Simulation summary

* La14O45Ti12 [P-3], (0001) facet: r2SCAN meta-GGA surface energy σ 0.95 J/m2
* GeNbSi3Ta [P4mm], (101) facet: r2SCAN meta-GGA surface energy σ 1.99 J/m2
* Mo4RuSi3 [I4/mcm], (111) surface: r2SCAN meta-GGA surface energy σ 2.37 J/m2
* LiVO3 [R3c], (10-14) surface: GGA-PBEsol surface energy σ 0.70 J/m2
* As6Ga2Mn6Na3Te2 [P-3m1], (01-12) facet: r2SCAN meta-GGA surface energy σ 0.41 J/m2
* Cu2CdTiTe4 [P-42m], (001) surface: r2SCAN meta-GGA surface energy σ 0.04 J/m2
* BiKMg2Se [P21/c], (012) facet: r²SCAN+rVV10 surface energy σ 0.51 J/m2
* As4PdS2Se6Tl2 [P-1], (011) facet: r²SCAN+rVV10 surface energy σ 0.20 J/m2